Computed values

Task: estimate the r²SCAN+rVV10 result for a surface O atom (bonded to H and Si, and to Ta of the adsorbate; donating an H bond to O; level with the adsorbate-free surface's top heavy atom) beside the adsorbed product of the step Ta-O-H* + Hf(NMe2)4 → Ta-O-Hf(NMe2)3* + HNMe2 (earlier: TaCl5 binds at O-H and loses Cl as HCl, then H2O replaces the grafted group's Cl with OH, releasing HCl (four times)) on (101) surface of α-cristobalite SiO2 with a single-silanol density of 4.9 nm⁻² (adsorption density 0.61 nm⁻²) (remark: the product may have lower forms).
Answer: d_O-H 0.97 Å, d_O-Si 1.63 Å, bond length between surface O and adsorbate Ta 2.64 Å and H···O distance as donor D in D–H···O 1.97 Å